Calculated properties

Hf2Te3 (P21/m), (100) surface, 13.9 Å film
functional: r2SCAN+SOC
remark: doubtful
average DOS within approximately ±0.2 eV of the Fermi level: 0.224 states/eV per atom